{"formula": "BN", "sg": "F-43m, no. 216", "case": "B primary knock-on atom (PKA), PKA coordinated by 4 N, 184-atom supercell, 0 K, recoil direction [-1 0.15 0.55], 46° from the direction to a bonded neighbor, impact parameter 0.7 Å with the N atom 2.9 Å ahead, single trajectory, PKA energy 97.2 eV", "xc": "HSE06 on r²SCAN geometries", "remark": "not checked against measurements", "total formation energy of the relaxed residual defects [eV]": 15.41}
{"formula": "HfO2", "case": "O primary knock-on atom (PKA), monoclinic baddeleyite, a < b < c, β = 99°, PKA coordinated by 3 Hf, 192-atom supercell at 0 K, recoil direction about 3° from [001] and 69° from the direction to a bonded neighbor, impact parameter 1.0 Å to the O atom 2.6 Å ahead, single trajectory at a PKA energy of 24.8 eV", "xc": "PBEsol on r²SCAN geometries", "remark": "not checked against measurements", "total formation energy of the relaxed residual defects [eV]": 4.89}
{"formula": "InGaAs2", "case": "recoiling In atom, CuAu-ordered zinc blende structure, bonded to 4 As, 144-atom cell at 0 K, kicked about 3° off [001], 50° from pointing at a bonded neighbour, on a line that passes 2.0 Å from the As atom 1.7 Å ahead, one trajectory after a recoil of 18.8 eV", "xc": "RPBE on r²SCAN geometries", "remark": "not checked against measurements", "total formation energy of the relaxed residual defects [eV]": 4.45}
{"formula": "Sb2Te3", "case": "Te primary knock-on atom (PKA), tetradymite structure, PKA bonded to 6 Sb, 140-atom supercell at 0 K, r2SCAN+rVV10 lattice constants, recoil direction [0.07 -1 0.93 0.13], 47° off the nearest bond direction, impact parameter 1.9 Å to the Te atom 4.0 Å ahead, single trajectory at a PKA energy of 13.1 eV", "xc": "r2SCAN meta-GGA", "remark": "not checked against measurements", "total formation energy of the relaxed residual defects [eV]": 4.33}
{"formula": "AlSb", "sg": "F-43m, no. 216", "case": "Sb primary knock-on atom (PKA), PKA coordinated by 4 Al, 144-atom supercell, 0 K, recoil direction [0.32 -0.48 1], 26° from the direction to a bonded neighbor, impact parameter 1.2 Å with the Al atom 2.4 Å ahead, single trajectory, PKA energy 14.3 eV", "xc": "HSE06 on r²SCAN geometries", "remark": "not checked against measurements", "total formation energy of the relaxed residual defects [eV]": 4.93}
{"formula": "InP", "sg": "F-43m, no. 216", "case": "In primary knock-on atom (PKA), E_PKA = 10.9 eV, single run, coordination 4 P, 144-atom box, 0 K, recoil angle ≈3° to [-1-1-1] and 68° to a PKA-to-neighbor bond vector, impact parameter b = 2.2 Å for P 4.4 Å ahead", "xc": "HSE06 on r²SCAN geometries", "remark": "not checked against measurements", "total formation energy of the relaxed residual defects [eV]": 5.64}
{"formula": "InGaZnO4", "case": "O primary knock-on atom (PKA), layered Ga/Zn-ordered structure (b < a < c), PKA bonded to 2 Ga and 2 Zn, 182-atom supercell at 0 K, recoil along [0.73 1 0.09], 38° from aiming at a bonded neighbour, passing 0.5 Å from the O atom 3.2 Å ahead, one trajectory after a 15.7 eV recoil", "xc": "HSE06 on r²SCAN geometries", "remark": "not checked against measurements", "total formation energy of the relaxed residual defects [eV]": 5.95}
{"formula": "WSe2", "case": "Se primary knock-on atom (PKA), 2H polytype, bonded to 3 W, 168-atom cell at 0 K, r2SCAN+rVV10 lattice, recoil about 3° off [11-20] and 47° from a bonded neighbour, impact parameter 0.2 Å to the Se atom 3.3 Å ahead, single trajectory at 29.7 eV recoil energy", "xc": "PBEsol on r²SCAN geometries", "remark": "not checked against measurements", "total formation energy of the relaxed residual defects [eV]": 6.25}
{"formula": "AlF3", "case": "recoiling Al atom, α-AlF3 structure, bonded to 6 F, 176-atom cell at 0 K, kicked about 3° off [10-10], 40° from pointing at a bonded neighbour, on a line that passes 1.1 Å from the F atom 1.4 Å ahead, one trajectory after a recoil of 81 eV", "xc": "RPBE on r²SCAN geometries", "remark": "not checked against measurements", "total formation energy of the relaxed residual defects [eV]": 7.52}
{"formula": "Si3N4", "case": "N primary knock-on atom (PKA), β-Si3N4-type, C3-axis site, 3 Si neighbours, 182-atom cell, 0 K, knock-on launched along four-index [-0.96 1 -0.04 0.97], 15° off the nearest bond, miss distance 0.5 Å to the Si atom 1.7 Å ahead, single run at 42.8 eV recoil energy", "xc": "r2SCAN meta-GGA", "remark": "not checked against measurements", "total formation energy of the relaxed residual defects [eV]": 9.07}